First-principles data

formula	system	functional	remark	result
amorphous indium gallium oxide with an atomic In:Ga ratio of 3:1	Ga atom (bonded to 5 O; 3.12 Å from the defect) at an O vacancy (charge +2; the missing O was bonded to 3 In and 1 Ga; nearest metals In at 2.2 Å, Ga at 2.3 Å, In at 2.3 Å, In at 2.8 Å and Ga at 3.1 Å)	HSE06 on r²SCAN geometries	such values missed their lab check; a learned potential made the glass	⁷¹Ga C_Q 15.8 MHz
amorphous Ga-Zn oxide (Ga:Zn = 2:1)	Ga atom (bonded to 4 O; 3.58 Å from the defect) at interstitial H (charge -1; as H on metal; nearest metals Ga at 1.7 Å, Ga at 1.8 Å, Ga at 3.2 Å, Ga at 3.3 Å and Ga at 3.6 Å)	HSE06 on r²SCAN geometries	such values missed their lab check; a learned potential made the glass; usually not the lowest form at this charge; includes a lasting rearrangement of the glass; the sign means little, as η is near 1	⁷¹Ga C_Q 12.5 MHz
low-density amorphous structure of InGaZnO4 at 5.24 grams per cubic centimetre	Ga atom (bonded to 4 O at 1.81 to 1.85 Å) (the lower in coupling of 2 such), defect-free, quenched sample 8	r²SCAN with semicore states	such values missed their lab check; a learned potential made the glass	⁷¹Ga C_Q -8.3 MHz
amorphous In-Ga oxide (In:Ga = 2:1)	Ga atom (bonded to 5 O at 1.90 to 2.04 Å), defect-free, quenched sample 2	HSE06 on r²SCAN geometries	such values missed their lab check; a learned potential made the glass	⁷¹Ga C_Q 19.9 MHz
amorphous gallium zinc oxide with an atomic Ga:Zn ratio of 5:1	Ga atom (bonded to 5 O at 1.87 to 2.00 Å), defect-free, quenched sample 1	HSE06 on r²SCAN geometries	such values missed their lab check; a learned potential made the glass	⁷¹Ga C_Q 11.2 MHz
amorphous 1:1:4 indium-gallium-zinc oxide	Ga atom (bonded to 4 O; 3.44 Å from the defect) at an O vacancy (charge +2; the missing O was bonded to 1 In and 3 Zn; nearest metals Zn at 2.0 Å, Zn at 2.3 Å, In at 2.4 Å, Zn at 2.6 Å and Zn at 3.3 Å)	LAK on r²SCAN geometries	such values missed their lab check; a learned potential made the glass	⁷¹Ga C_Q -12.8 MHz
amorphous 1:3:2 indium-gallium-zinc oxide	Ga atom (bonded to 4 O at 1.80 to 1.86 Å) (the lower in coupling of 2 such), defect-free, quenched sample 4	r²SCAN with semicore states	such values missed their lab check; a learned potential made the glass	⁷¹Ga C_Q -14.4 MHz
Ga2O3 with an amorphous structure	Ga atom (with a share of the trapped electrons; neighbours O at 1.93, 1.93 and 1.94 Å; nearest metal Ga at 2.46 Å; 1.14 Å from the defect) at an O vacancy (charge 0; the missing O was bonded to 3 Ga; nearest metals Ga at 1.1 Å, Ga at 1.7 Å, Ga at 2.6 Å, Ga at 3.1 Å and Ga at 3.5 Å)	LAK on r²SCAN geometries	such values missed their lab check; a learned potential made the glass	⁷¹Ga C_Q -17.7 MHz; η_Q 0.49
amorphous 5:1:3 indium-gallium-zinc oxide	Ga atom (bonded to 4 O at 1.81 to 1.91 Å), defect-free, quenched sample 2	r²SCAN with semicore states	such values missed their lab check; a learned potential made the glass	⁷¹Ga C_Q 21.8 MHz
amorphous indium gallium oxide with an atomic In:Ga ratio of 1:2	Ga atom (bonded to 4 O; 3.43 Å from the defect) at an O vacancy (charge 0; the missing O was bonded to 1 In and 2 Ga; nearest metals Ga at 1.4 Å, Ga at 2.0 Å, In at 2.1 Å, Ga at 3.4 Å and Ga at 3.4 Å)	r²SCAN	such values missed their lab check; a learned potential made the glass	⁷¹Ga C_Q -16.4 MHz; η_Q 0.44
amorphous 2:1:2 indium-gallium-zinc oxide	Ga atom (bonded to 5 O at 1.85 to 2.02 Å), defect-free, quenched sample 3	r²SCAN with semicore states	such values missed their lab check; a learned potential made the glass; the sign means little, as η is near 1	⁷¹Ga C_Q -12.0 MHz
amorphous 3:2:1 indium-gallium-zinc oxide	Ga atom (bonded to 4 O; 3.75 Å from the defect) at an O vacancy holding one H (charge +1; as H on metal; the missing O was bonded to 2 In and 1 Zn; nearest metals In at 1.9 Å, Zn at 2.3 Å, In at 2.6 Å, Ga at 2.9 Å and Ga at 3.3 Å)	LAK on r²SCAN geometries	such values missed their lab check; a learned potential made the glass; includes a lasting rearrangement of the glass	⁷¹Ga C_Q 26.2 MHz
amorphous In-Ga-Zn oxide (In:Ga:Zn = 1:1:2)	Ga atom (bonded to 4 O; 3.44 Å from the defect) at an O vacancy holding one H (charge +1; as H on metal; the missing O was bonded to 2 In and 2 Zn; nearest metals Zn at 1.9 Å, In at 2.1 Å, In at 2.5 Å, Zn at 3.0 Å and Ga at 3.4 Å)	LAK on r²SCAN geometries	such values missed their lab check; a learned potential made the glass	⁷¹Ga C_Q 16.0 MHz
amorphous 3:1:2 indium-gallium-zinc oxide	Ga atom (bonded to 4 O; 3.80 Å from the defect) at interstitial H (charge +1; as a hydroxyl; nearest metals Zn at 2.2 Å, Ga at 2.5 Å, Ga at 2.8 Å, Zn at 2.8 Å and In at 3.0 Å)	LAK on r²SCAN geometries	such values missed their lab check; a learned potential made the glass	⁷¹Ga C_Q 12.2 MHz
amorphous 2:2:1 indium-gallium-zinc oxide	Ga atom (bonded to 4 O at 1.82 to 1.86 Å), defect-free, quenched sample 1	r²SCAN with semicore states	such values missed their lab check; a learned potential made the glass	⁷¹Ga C_Q -15.7 MHz
amorphous 3:1:1 indium-gallium-zinc oxide	Ga atom (bonded to 5 O at 1.88 to 2.00 Å), defect-free, quenched sample 4	HSE06 on r²SCAN geometries	such values missed their lab check; a learned potential made the glass	⁷¹Ga C_Q -10.7 MHz
amorphous gallium zinc oxide with an atomic Ga:Zn ratio of 1:1	Ga atom (bonded to 4 O; 2.12 Å from the defect) at an O vacancy holding two H (charge +2; as one H on metal and a hydroxyl; the missing O was bonded to 2 Ga and 1 Zn; nearest metals Ga at 1.7 Å, Ga at 2.1 Å, Zn at 2.2 Å, Zn at 3.3 Å and Zn at 3.5 Å)	r²SCAN	such values missed their lab check; a learned potential made the glass	⁷¹Ga C_Q 24.1 MHz; η_Q 0.48